Formula, Symmetry, Theory, Result
monoclinic AgW2O2F9, #13, r2SCAN+rVV10, b-axis electron effective mass 6.0 m_0; me* (19° from [10−1]) 14 m_0
rhombohedral ordered K0.5Li0.5GaH4, #148, r2SCAN meta-GGA, band gap Eg neglecting spin-orbit coupling (r2SCAN) 5.48 eV